Calculated properties

We ran HSE06 ΔSCF on r2SCAN+rVV10 geometries on an N atom (in C4H13HfN2O; bonded to 2 C and Hf; one of 2 alike) of the adsorbed product of the step O-Hf(NMe2)3* + H2O → O-Hf(NMe2)2(OH)* + HNMe2 (earlier: Hf(NMe2)4 binds at O-H and loses NMe2 as HNMe2) on hydroxylated monoclinic HfO2(001), with 7.6 bridging OH per nm² (coverage 0.95 per nm²) (remark: its lab check passed, but had no case like this; the product may have lower forms) and found that its binding energy E_b of the nitrogen 1s level with respect to the vacuum level of the surface without adsorbates (calibrated to one measured line) is 402.50 eV.